First-principles data

* amorphous InGaZnO4 (cooled at 3 K/ps), O atom (bonded to 2 In and 1 Ga; 2.57 Å from the defect) at an O vacancy holding one H (charge -1; as H on metal; the missing O was bonded to 1 In and 2 Ga; nearest metals Ga at 1.6 Å, In at 1.6 Å, Ga at 2.2 Å, In at 3.1 Å and Ga at 3.6 Å): HSE06 on r2SCAN geometries (remark: such values missed their lab check; a learned potential made the glass; metals trap two of the electrons, and in HSE06 such forms are almost never as stable as charge +1) C_Q(¹⁷O) 5.85 MHz